Calculated properties

Formula & Space group & System & Method & Theoretical energy gap [eV] \\
\hline
Y5P4S & - & (100) film, about 9 Å thick ({310} on the underlying cubic axes), with In for the outermost Y & HSE03 & 0.0 \\
MoNi$_{2}$Si$_{2}$ & P4/mbm, tetragonal & (100) surface plane, 13.4 Å film & PBEsol & 0.0 \\